Calculated properties

compound	system	functional	remark	result
antipolar orthorhombic (Pbca) HfO2 with La on 12.5% of the cation sites and compensating vacancies on 3.12% of the O sites, with the dopants filling adjacent cation planes in turn, normal to the polar phase's b axis	stress-free, Hf28La4O62 cell	r2SCAN+rVV10	not checked against measurements	shortest lattice parameter of the pseudocubic cell 5.083 Å; middle pseudocubic lattice parameter 5.129 Å; largest pseudocubic lattice parameter 5.261 Å
the aqueous cleavage of the Ti-O bond of Ti(OH)3-OTi(OH)3 (a cluster model of TiO2) by OH⁻	4 further explicit waters, etchant at 1 mol/L, hydrolysis	ωB97M-V/C-PCM//B3LYP-D4	this method missed its lab check; the metal has fewer neighbors than in many solids, so may react far more easily than its film; the metal may hold too few waters; ωB97M-V's barriers on metals are below measured ones; forms with a further bridge, which can be much lower, were left out	largest free energy barrier at 25 °C measured from the reactants or any preceding minimum 37.0 kJ mol⁻¹; base-10 logarithm of the per-bond Eyring rate in s⁻¹ at 25 °C and an etchant concentration of 1 mol L⁻¹ 6.3
c-indium sesquioxide	complex formed by Mg at the In position and Si at the In position (MgIn–SiIn), charge +1, spin 1/2, on the In site with 6 O at a mean 2.18 Å and the In site with 6 O at a mean 2.19 Å, about C1 symmetry, nucleus: In with 6 O at 2.13 to 2.34 Å, 2.13 Å from the atom with the most spin	r2SCAN on HSE06 geometries	a lower, rearranged state exists	quadrupolar coupling constant C$_{Q}$ of ¹¹⁵In 77.6 MHz; spin-up minus spin-down electron count in the atom's Voronoi cell -0.009 electrons
bare Ge(100), with buckled dimers (p(2×2))	Cl atom (in Cl5Si2; bonded to Si; Cl-Si 2.07 Å; one of 4 alike) of reacted Si2Cl6 (split into Cl5Si2 (on Ge) and Cl (on Ge)), coverage 0.78 per nm²	PBEsol ΔSCF on r2SCAN+rVV10 geometries	its lab check passed, but had no case like this; other products may be lower	Cl 2p3/2 BE (vs. E$_{vac}$ of the adsorbate-free surface, one-point calibration to experiment) 204.38 eV